DFT results

As4MgNa2Rb2Zn3 (Fmm2)
functional: HSE06 hybrid DFT
volume: 26 Å³ per atom

AlAs2BiIn2 (Cm), in the In2AlAs2Sb lattice
functional: PBEsol0
computed band gap: 0.6 eV

NiRh2 (Immm)
functional: DFT-LDA
computed band gap: 0.0 eV

CaCdCu (P4/nmm)
functional: AM05
remark: doubtful: it includes the strain energy of another functional's geometry
energy of formation: -0.1 eV per atom

ordered W0.5Mo0.5Rh3 (P-6m2)
functional: optB88-vdW
remark: doubtful: it includes the strain energy of another functional's geometry
energy of formation: -0.3 eV per atom

ordered Ta0.75Nb0.25S2 (R-3m)
functional: HSE06+D3(BJ)
energy of formation: -1.2 eV per atom

As4Ga3In2Sb (R3m)
functional: r2SCAN meta-GGA
lattice constant a: 4.193 Å
lattice constant c: 51.81 Å
density: 5.433 g/cm³
mean distance to the nearest neighbour: 2.540 Å
shortest distance from Sb to its first shell of neighbours: 2.652 Å
longest distance from Sb to its first shell of neighbours: 2.724 Å

Cu2GaLaTi (I-4m2)
functional: HISS
remark: doubtful: it relaxed to a cell whose proportions differ from the given one's by over 8%; without LO-TO splitting
top optical phonon: 221 cm⁻¹

Mg2SeTe (P4/mmm), +2.25% shear strain between [100] and [001]
functional: HSE06 hybrid DFT
computed smallest direct gap: 1.562 eV
energy relative to the unstrained cell: 1.374 meV/atom
shear stress: 0.841 GPa

KRhTe2 (P-3m1)
functional: SCAN+rVV10
volume: 28 Å³ per atom

B4Co2Ta (Immm)
functional: SCAN+rVV10
density of states within about 0.2 eV of the Fermi level: 0.253 states/eV per atom

Cd2Se2SnTe2 (P2), pressure: 6 GPa
functional: HSE06 hybrid DFT
volume: 28 Å³ per atom

NaVOCl4 (C2), on the lattice of NaTaOCl4
functional: HSE06+D3(BJ)
computed band gap: 2.5 eV

ScAlN2 (R-3m), at 7.5 GPa
functional: PET-OMAD-S (machine-learned potential)
remark: without LO-TO splitting
top optical phonon: 685 cm⁻¹

Pb7STe6 (R-3m)
functional: GGA-PBEsol
remark: doubtful
mean electron mass: 0.12 electron masses

Si2Sn (P3m1), biaxially strained by +3.6% in the (0001) plane
functional: GGA-PBEsol
energy relative to the unstrained cell: 26.77 meV/atom
mean in-plane stress, positive in tension: 4.774 GPa

pyrite-type SnO2 (Pa-3), +1% uniaxial strain along [111]
functional: PET-MAD-S 1.6 (machine-learned potential)
energy relative to the unstrained cell: 1.048 meV/atom
uniaxial stress, positive in tension: 3.074 GPa

MoNiO3 (R-3), biaxially strained by -1% in the (0001) plane
functional: GGA-PBEsol
net moment: 0.2 μB per atom

MgCN2 (R-3m), -2.4% uniaxial strain along [11-20], other dimensions held
functional: PET-MAD-S 1.6 (machine-learned potential)
energy relative to the unstrained cell: 2.916 meV/atom
uniaxial stress, positive in tension: -3.679 GPa

Ru3W (Pmmn)
functional: r2SCAN+SOC
volume: 14 Å³ per atom

AsP3Te6 (Cm)
functional: mBEEF
remark: doubtful: it includes the strain energy of another functional's geometry
energy of formation: 0.2 eV per atom

MgScNO (P4/mmm), at 3 GPa
functional: HSE06 hybrid DFT
computed band gap: 2.0 eV

Zr3As (Pm-3n)
functional: GGA-PBEsol
remark: without LO-TO splitting
top optical phonon: 226 cm⁻¹

InN4Sc2Y (Cmmm)
functional: GGA-PBEsol
volume: 12 Å³ per atom

CaIn2Se4 (Fd-3m)
functional: GGA-PBEsol
hole mass (harmonic mean over directions): 0.739 m_e
shear modulus (Hill average): 9.08 GPa
Young's modulus (Hill average): 25.74 GPa
elastic constant C11: 55.11 GPa
elastic constant C12: 50.20 GPa

HfNiPtZn (Imm2)
functional: GGA-PBEsol
volume: 15 Å³ per atom

Cl2Cs2F4S (I4/m)
functional: AM05
remark: doubtful
mean electron mass: 2.46 electron masses

AgGaI4 (I-4)
functional: M06-SX
computed smallest direct gap: 3.671 eV

Hf2W2N3 (Imm2)
functional: HSE12
computed band gap: 0.0 eV

CdF6Si (R-3)
functional: DFT-LDA
mean electron mass: 0.59 electron masses

BiIn2Pt4SbTi4 (I-4), under uniaxial strain of +1.5% in the [110] direction
functional: GGA-PBEsol
remark: without LO-TO splitting
top optical phonon: 256 cm⁻¹

GaIrS (Pmn21)
functional: r2SCAN meta-GGA
computed smallest direct gap: 1.101 eV